We ran HSE06+D3(BJ) on C8H7NO2 (#4) and found that its calculated minimum direct band gap is 3.448 eV.

When Au7Mn (#139) is calculated with r2SCAN, the density of electronic states g(E) within roughly 0.4 eV on either side of the Fermi level is 0.329 states/eV per atom and the largest on-site spin moment is 4.511 μ_B.